Simulation summary

At the DFT (PBEsol) level, Ag₃Au₃InSn intermetallic (P3m1, trigonal) ((2,2) superlattice) (remark: doubtful: the average over energy may be far from the value at the Fermi level itself, and can even change the other way) shows a DOS near EF (about ±0.4 eV) of 0.301 states/eV per atom.
At the DFT-LDA level, Ag2CoSn (Pm) shows a DOS near EF (about ±0.4 eV) of 0.809 states/eV per atom, a spin polarization near the Fermi level of -52.68 % and a largest atomic spin magnetic moment of 1.253 Bohr magnetons.
According to DFT (PBEsol), BaSrTaSnO₆ (P4/mmm, tetragonal) ((2,2) superlattice) has a DOS near EF (about ±0.4 eV) of 0.217 states/eV per atom.
At the DFT (PBEsol) level, Cu₂RhNiAl₄ intermetallic (Pmm2, orthorhombic) shows a DOS near EF (about ±0.4 eV) of 0.315 states/eV per atom.
At the LAK level, TaNbRe2 (C2/m) shows a DOS near EF (about ±0.4 eV) of 0.484 states/eV per atom.
According to DFT (PBE), lithium barium sodium silicide (Li₄BaNaSi₂) (P2₁/m, monoclinic) ((2,2) superlattice) (remark: doubtful) has a DOS near EF (about ±0.4 eV) of 0.431 states/eV per atom.
According to RPBE, FeNiSeTe (P3m1, trigonal) ((3,3) superlattice) has a DOS near EF (about ±0.4 eV) of 0.968 states/eV per atom, a spin polarization near the Fermi level of -33.61 % and a largest atomic spin magnetic moment of 2.392 Bohr magnetons.
According to DFT (PBE), Ta₂Nb₄C₃N₃ (Pc, monoclinic) ((2,2) superlattice) has a DOS near EF (about ±0.4 eV) of 0.525 states/eV per atom.
At the DFT-LDA level, RuCoNi intermetallic (P3m1, trigonal) shows a DOS near EF (about ±0.4 eV) of 1.541 states/eV per atom, a spin polarization near the Fermi level of -17.44 % and a largest atomic spin magnetic moment of 1.356 Bohr magnetons.
According to DFT (r2SCAN), TaNbMo2S8 (Pm) (1 + 1 superlattice) has a DOS near EF (about ±0.4 eV) of 0.462 states/eV per atom.
At the DFT (r2SCAN) level, TiMo2RuN2 (Imm2) shows a DOS near EF (about ±0.4 eV) of 0.524 states/eV per atom.
According to revTPSS, PdFe₂ intermetallic (I4/mmm, tetragonal) has a DOS near EF (about ±0.4 eV) of 0.862 states/eV per atom, a spin polarization near the Fermi level of -62.57 % and a largest atomic spin magnetic moment of 2.842 Bohr magnetons.
At the DFT-LDA level, FeCoNi intermetallic (P3m1, trigonal) shows a DOS near EF (about ±0.4 eV) of 1.297 states/eV per atom, a spin polarization near the Fermi level of -48.72 % and a largest atomic spin magnetic moment of 2.471 Bohr magnetons.
According to DFT-LDA, gallium nickel zinc antimonide (GaNiZn₂Sb₂) (P-4m2, tetragonal) ((2,2) superlattice) has a DOS near EF (about ±0.4 eV) of 0.393 states/eV per atom.
At the DFT-LDA level, Mn₂RhCo intermetallic (Fm-3m, cubic) shows a DOS near EF (about ±0.4 eV) of 0.885 states/eV per atom, a spin polarization near the Fermi level of 55.62 % and a largest atomic spin magnetic moment of 2.909 Bohr magnetons.
At the DFT (PBEsol) level, C15 CaIr2 (Fd-3m) shows a DOS near EF (about ±0.4 eV) of 0.898 states/eV per atom.
Measurements on MnAlGe (P4/nmm) find an ordered moment of 1.7 μB (Cu2Sb type, for Mn, M(I) site). At the rSCAN level, Cu2Sb-type MnAlGe (P4/nmm, tetragonal) shows a DOS near EF (about ±0.4 eV) of 0.355 states/eV per atom, a spin polarization near the Fermi level of 22.72 % and a largest atomic spin magnetic moment of 2.281 Bohr magnetons.
At the DFT (PBE) level, AgAuCuIn intermetallic (Pmm2, orthorhombic) ((2,2) superlattice) shows a DOS near EF (about ±0.4 eV) of 0.292 states/eV per atom.
According to DFT-LDA, platinum nickel palladium silicide (Pt₂NiPdSi₂) (P-4m2, tetragonal) ((1,1) superlattice) has a DOS near EF (about ±0.4 eV) of 0.410 states/eV per atom.
According to DFT-LDA, Pd2PbGe (Pmn21) has a DOS near EF (about ±0.4 eV) of 0.312 states/eV per atom.
According to WC, platinum palladium silicide (PtPdSi) (I-4m2, tetragonal) has a DOS near EF (about ±0.4 eV) of 0.415 states/eV per atom.
At the DFT (PBEsol) level, titanium chromium nitride (TiCrN₂) (P4/nmm, tetragonal) ((2,2) superlattice) (remark: not the ground state) shows a DOS near EF (about ±0.4 eV) of 0.513 states/eV per atom, a spin polarization near the Fermi level of 17.76 % and a largest atomic spin magnetic moment of 1.933 Bohr magnetons.
At the PBE+D3(BJ) level, CdGeN₂ (P3m1, trigonal) shows a DOS near EF (about ±0.4 eV) of 0.114 states/eV per atom.
According to DFT (r2SCAN), La₃Lu intermetallic (Imm2, orthorhombic) has a DOS near EF (about ±0.4 eV) of 1.541 states/eV per atom.
According to DFT (PBEsol), palladium platinum silicide (PdPtSi₂) (P2₁/m, monoclinic) ((3,3) superlattice) (remark: doubtful: differences from other cells or methods may come from unequal k-meshes, smearings or other settings) has a DOS near EF (about ±0.4 eV) of 0.254 states/eV per atom.
At the DFT (PBE) level, Al₃Au intermetallic (I4/mmm, tetragonal) shows a DOS near EF (about ±0.4 eV) of 0.347 states/eV per atom.
According to DFT (PBEsol), CrSiMo₂N₄ (P-6m2, hexagonal) ((1,1) superlattice) has a DOS near EF (about ±0.4 eV) of 0.488 states/eV per atom.
According to DFT (PBEsol), TaSiC₂ (P6₃mc, hexagonal) has a DOS near EF (about ±0.4 eV) of 0.339 states/eV per atom and a Γ-point frequency of the computational cell's topmost phonon branch of 729.5 1/cm.
At the DFT-LDA level, TaWCN (P3m1, trigonal) ((1,1) superlattice) shows a DOS near EF (about ±0.4 eV) of 0.279 states/eV per atom and a Γ-point frequency of the computational cell's topmost phonon branch of 760.7 1/cm.
According to DFT (PBE), AuPbO2 (P63/mmc) has a DOS near EF (about ±0.4 eV) of 0.360 states/eV per atom.
At the DFT (PBE) level, FeCo2BSn (P4/mmm) shows a DOS near EF (about ±0.4 eV) of 0.860 states/eV per atom, a spin polarization near the Fermi level of -19.33 % and a largest atomic spin magnetic moment of 0.850 Bohr magnetons.
At the DFT (PBEsol) level, TaVNbCN₂ (Amm2, orthorhombic) ((1,1) superlattice) shows a DOS near EF (about ±0.4 eV) of 0.305 states/eV per atom.